[rev-vdW-DF2] Br2 Sn1 (space group P-3m1): crystal density = 4.536 g/cm3, average nearest-neighbor distance ⟨dNN⟩ = 3.013 Å, length of lattice vector a = 4.322 Å, c lattice constant = 6.304 Å, average nearest-neighbor distance at the 6-coordinate Sn site = 3.013 Å; vs experiment: Br2 Sn1 (Pnma): density = 4.923 g/cm³